* Cu3YO3 [Im-3]: r²SCAN crystal density 5.91 g/cm³, signed distance to the hull of all other phases (positive above) 88 meV atom⁻¹, cohesion energy 5.10 eV per atom
* CoNi [P-6m2]: GGA-PBEsol formation energy 0.0 eV per atom
* CsRuO4(O2)Cl [P-1]: r²SCAN crystal density 2.68 g/cm³, signed distance to the hull of all other phases (positive above) 49 meV atom⁻¹, cohesion energy 3.68 eV per atom
* Cr6Ti5MgGe6 [Amm2]: r²SCAN largest atomic magnetic moment 2.60 Bohr magnetons, Js 0.50 T, magnitude of the spin polarisation P at the Fermi energy 14 %, energy change from FM to the most stable non-FM ordering 53 meV per magnetic atom
* TiRuO4 [Cmmm]: r²SCAN crystal density 5.59 g/cm³, signed distance to the hull of all other phases (positive above) 62 meV atom⁻¹, cohesion energy 5.92 eV per atom, Fermi-level density of states 0.10 per eV per atom
* VCrPt4 [Pmmn]: GGA-PBEsol formation energy -0.4 eV per atom
* CuPtHf [Cmcm]: derived from VASP (r2SCAN) and from the RPA on formation and cohesion (on r2SCAN's orbitals) shift in formation energy E_f on going from DFT to RPA 0.06 eV per atom
* Mg2SnGeO6 [R3], no spin: r2SCAN+U+rVV10 mean atomic volume 10 Å3/atom
* MoLaO3 [Pnma]: the RPA on the spins' coupling (on r2SCAN+U's orbitals) RPA ferromagnetic stabilization energy -134 meV per magnetic atom, RPA cation–anion–cation exchange constant -22.4 meV
* Na12Co5Sn31 [C2]: r²SCAN mean atomic volume 28 Å3/atom
* ZrWS5 [Pc]: r2SCAN+rVV10 net magnetic moment μ 0.0 μB per atom
* rhombohedral HoOF: r2SCAN+rVV10 (remark: 4f moments left out) net magnetic moment μ 0.0 μB per atom